{"compound": "monoclinic Mo1 O7 W1 Zr1", "space_group": "Cm, monoclinic", "method": "r²SCAN+rVV10", "remark": "the magnetic order is undecided", "net magnetic moment [μB per atom]": 0.06}
{"compound": "rhombohedral Ca6 Na1 Ni3 O12", "space_group": "R32, rhombohedral", "method": "DFT (r2SCAN)", "shear modulus [GPa]": 71, "Young's modulus [GPa]": 181}
{"compound": "monoclinic Ag1 Au1 Se1", "space_group": "C2/m, monoclinic", "method": "HSE06 with spin-orbit coupling", "computed band gap [eV]": 0.00}
{"compound": "ZnGa2S4", "space_group": "Fd-3m", "method": "hybrid DFT (HSE06)", "computed least direct gap [eV]": 2.49}